Calculated properties

the protonolysis reaction ScBr3(g) + H2O2(g) → Sc(OOH)Br2(g) + HBr(g) was studied in collision-limit rate theory on CCSD(T)//ωB97X-D3(BJ) (remark: the same calculation in ωB97M-V missed its lab check on rates; no saddle was found, and the real rate may be far lower), where its upper-bound log₁₀[k∞(100 °C)/(cm³ molec⁻¹ s⁻¹)] equals -9.4, its upper-bound log₁₀[k∞(200 °C)/(cm³ molec⁻¹ s⁻¹)] equals -9.4, its upper-bound log₁₀[k∞(300 °C)/(cm³ molec⁻¹ s⁻¹)] equals -9.3 and its upper-bound log₁₀[k∞(400 °C)/(cm³ molec⁻¹ s⁻¹)] equals -9.3.